Calculated properties

Crystal; System; Method; Remark; Result
a-SiO2 (4.1 Si-CH3/nm²); "surface C atom (bonded to 3 H, and to C of the adsorbate; 1.6 Å above the adsorbate-free surface's top heavy atom) beside reacted EtCOOH (turned into C4H9O2 (with CH3 from the slab, on Si)), surface concentration Γ = 0.69 nm⁻²"; PBEsol ΔSCF on r2SCAN+rVV10 geometries; "its lab check passed, but had no case like this; one small patch, and a learned potential made the glass; other products may be lower"; C 1s binding energy (referenced to the vacuum level of the adsorbate-free surface, calibrated to one measured line) 289.90 eV
clean Ru(0001) surface; C atom (bonded to 3 H and C) of intact adsorbed BuSH, surface concentration Γ = 0.99 nm⁻²; r2SCAN ΔSCF on r2SCAN+rVV10 geometries; "its lab check passed, but had no case like this; at best metastable, as a reacted form is lower; the hole is probably overscreened in this small cell"; carbon 1s electron binding energy below the Fermi level after calibration against a single experimental peak 284.78 eV